Calculated properties

gas-phase reaction Sn(SiH3)Cl3 → Sn(SiH3)Cl2 + Cl
functional: PBE0-D3(BJ)
Sn-Cl distance to the leaving ligand in the reactant: 2.318 Å
total Wiberg-Mayer bond order to the leaving ligand: 0.83
relaxed force constant of the bond that breaks: 223 N/m
Bader charge on the leaving ligand in the reactant: -0.56 e
electronic dissociation energy to unrelaxed fragments: 370 kJ/mol

gas-phase reaction SnFCl3 → SnFCl2 + Cl
functional: PBE0-D3(BJ)
Sn-Cl distance to the leaving ligand in the reactant: 2.282 Å
total Wiberg-Mayer bond order to the leaving ligand: 0.88
relaxed force constant of the bond that breaks: 259 N/m
Bader charge on the leaving ligand in the reactant: -0.51 e
electronic dissociation energy to unrelaxed fragments: 352 kJ/mol